According to r2SCAN+rVV10, RaUBr6 in Cc has a local magnetic moment on U of 1.94 μB.

According to r²SCAN, the 121Sb Mössbauer effect in ZrTi$_{2}$Pd$_{4}$Sb$_{4}$ in Pm has a mean isomer shift δ with respect to InSb of 1.66 mm/s.

According to r²SCAN, B$_{8}$O in Pm has a hole effective mass at 18° from the normal to the bc plane of 0.36 mₑ, a hole eff. mass (18° from c) of 0.72 mₑ and a hole effective mass along the b axis of 0.73 mₑ.

At the r2SCAN+rVV10 shifted to the HSE06 gap level, C$_{14}$H$_{8}$N$_{2}$ in C2/c shows a refractive index along the b axis at 589 nm of 1.65, a refractive index along c* at a wavelength of 589 nm of 2.03 and an a-axis refractive index at 589 nm of 2.21.

At the r²SCAN level, Mg$_{8}$CuAg$_{2}$ in C2/m shows a minimum Mg–Cu interatomic distance of 2.63 Å and a minimum Mg–Ag interatomic distance of 2.79 Å.

At the r2SCAN+rVV10 level, In4PbBi3 in I4/mcm shows a ħω_p (intraband, unscreened) of 4.18 eV, a smallest principal value of unscreened ħω_p of 2.59 eV, a lowest plasmon energy of 12.72 eV, a plasmonic figure of merit −ε′/ε″ at 633 nm of 1.1, a solar absorptance α$_{s}$ (opaque) of 20 % and a visible light transmission (VLT) through a 10 nm film of 12 %.

At the r²SCAN level, Ca$_{2}$Ni$_{2}$Zn$_{3}$ in C2/m shows a C$_{abs}$/V of a small sphere in water (400–700 nm) of 23 μm²/μm³ and a C$_{abs}$/V of a small sphere in water (700–1350 nm) of 6.3 μm²/μm³.

At the r2SCAN+rVV10 shifted to the HSE06 gap level, CoTaS$_{4}$ in Pmn2$_{1}$ shows a theoretical E$_{onset}$ − E$_{g}$ of 0.09 eV, an energy at which direct absorption first reaches 10 per micrometre of 1.02 eV, a direct optical absorption coefficient α at λ = 589 nm of 18 per μm and an ideal solar cell efficiency η (thickness L = 0.5 μm, direct absorption) of 10.1 %.

At the r²SCAN level, Ba$_{3}$Pd$_{4}$Sn$_{2}$ in C2/m shows an average interband dielectric loss factor ε″ over the 800–2500 nm band of 24.

At the r²SCAN level, LiHg2CdF8 in P-1 shows a net magnetization of 0.073 T and a spin polarisation P(E$_{F}$) of -100 %.

According to r²SCAN, Rh4InAs3 in Imm2 has an imaginary part of the interband dielectric function at 3 eV of 14 and an imaginary part of the interband dielectric function at 5 eV of 13.

At the r2SCAN+rVV10 shifted to the HSE06 gap level, Cs$_{3}$Sr$_{2}$Cl$_{7}$ in I4/mmm shows a long-wavelength refractive index of 1.60, a high-frequency dielectric constant of 2.54, a refractive index at 589 nm of 1.61, a long-wavelength refractive-index anisotropy of 0.006, a Δn at 589 nm of 0.006 and an Abbe number of 47.

At the r²SCAN level, MnV3S8 in P63mc shows a local magnetic moment on Mn of 3.12 μB and a local magnetic moment on V of 1.13 μB.

At the r2SCAN+rVV10 level, C19H17NO3 in P-1 shows a distance to the convex hull of 164 meV per atom, a cohesive energy of 5.17 eV per atom and a density of 1.40 g/cm³.

At the r²SCAN level, Hf$_{2}$Ni$_{2}$InSb in I-42d shows a C$_{11}$ of 259 GPa, a C$_{12}$ of 74.5 GPa, a C$_{13}$ of 75.2 GPa, a C$_{33}$ of 255 GPa, a C$_{44}$ of 77.3 GPa and a C$_{66}$ of 77.5 GPa.

According to r²SCAN, VFe2Pt in P4/mmm has a Bader partial charge averaged over V sites of 1.07 e, a Bader partial charge averaged over Fe sites of 0.18 e and a Bader partial charge averaged over Pt sites of -1.43 e.